Computed values

formula & symmetry & case & theory & remark & CBM effective mass [m0] \\
\hline
MoSeTe & No. 186 & - & r²SCAN & - & 0.49 \\
TiGeN$_2$O & No. 9 & - & AM05 & doubtful & 2.04 \\
BiSbTe3 & R3m & sheet, 2 layers & PBE+D3 & - & 0.09 \\
MgZn$_4$S$_5$ & No. 160 & - & GGA-PBE & - & 0.18 \\
YScIn$_2$Al$_2$N$_6$ & No. 5 & - & GGA-PBE & - & 0.19 \\
MgBe$_3$O$_4$ & No. 8 & - & GGA-PBE & - & 0.48 \\
SnGe$_2$SiO$_8$ & No. 6 & - & DFT-LDA & - & 0.26 \\
CsGeI3 & R3m & - & rSCAN & - & 0.26 \\
Cd2SeS & P-4m2 & - & PBE+D4 & - & 0.08 \\
Al$_6$P$_2$As$_3$Sb & No. 8 & - & GGA-PBE & - & 0.18 \\
WMoS$_2$Se$_2$ & No. 8 & - & SCAN & doubtful & 0.64 \\
1T-HfSe$_2$ & - & - & PBE+D3(BJ) & doubtful: the gap is so narrow that the bands may be inverted & 0.40 \\
CdTeMoO6 & P-421m & - & rev-vdW-DF2 & - & 1.56 \\
Sc$_3$InGa$_2$Al$_2$O$_{12}$ & No. 146 & - & GGA-PBE & - & 0.43 \\
B$_6$P$_5$N & No. 157 & - & r²SCAN & - & 0.33 \\
ordered In$_{0.5}$Ga$_{0.5}$AlS$_{3}$ & Cm, #8 & - & GGA-PBE & doubtful & 0.54 \\
GaAl$_4$As$_5$ & No. 160 & - & GGA-PBE & - & 0.09 \\
Tl2Ga2SeTeS2 & Pma2 & - & GGA-PBEsol & doubtful: the gap is so narrow that the bands may be inverted & 0.29 \\
hexagonal MoTe$_2$ & - & ultrathin sheet, 1 layer & rev-vdW-DF2 & - & 0.58 \\
CdZn3Se2STe & Cmm2 & - & GGA-PBE & - & 0.09 \\
HfSSe & P3m1 & sheet, 2 layers & PBE+D3(BJ) & - & 0.38 \\
ScLaBiFeO$_6$ & No. 146 & - & GGA-PBEsol & not the ground state; doubtful & 2.79 \\
In5GaSe5S & Cm & sheet, 2 layers & PBE+D3(BJ) & - & 0.16 \\
PbSnS$_2$ & No. 11 & ultrathin sheet, 3 layers & GLLB-SC & doubtful: the cells may differ in a second way, such as a distortion that only some of them made, so their differences needn't come from the stated change & 0.26 \\
HfGeSn$_4$N$_8$ & No. 6 & - & r²SCAN & - & 0.19 \\
ZnGa$_2$S$_4$ & No. 166 & ultrathin sheet, 1 layer & PBE+D3(BJ) & - & 0.20 \\
ZnCd3P8 & C222 & - & PBE+D3 & - & 0.28 \\
orthorhombic GeS & No. 62 & ultrathin sheet, 4 layers & DFT-LDA & doubtful & 1.79 \\
In$_{10}$AlGaTe$_{12}$ & - & ultrathin sheet & r²SCAN & - & 0.23 \\
Sn$_2$ZnO$_3$ & No. 11 & - & PBE+D3(BJ) & - & 0.52 \\
Zr$_3$Si$_3$N$_8$ & No. 166 & - & GGA-PBEsol & - & 0.50 \\
BiSbSe$_2$Te & No. 160 & - & r2SCAN+D4 & - & 0.14 \\